Computed values

| compound | symmetry | theory | result |
|---|---|---|---|
| O2 V1 | P2<sub>1</sub>/c | r2SCAN+U | elastic stiffness constant C<sub>11</sub> 286 GPa; elastic stiffness constant C<sub>12</sub> 139 GPa; elastic stiffness constant C<sub>13</sub> 147 GPa; elastic stiffness constant C<sub>22</sub> 318 GPa; elastic stiffness constant C<sub>23</sub> 153 GPa; elastic stiffness constant C<sub>33</sub> 285 GPa |
| Ni2 Pd2 Pt5 | C2/m | DFT-r2SCAN | μ_0M_s 0.35 T; Fermi-level spin polarization -28 % |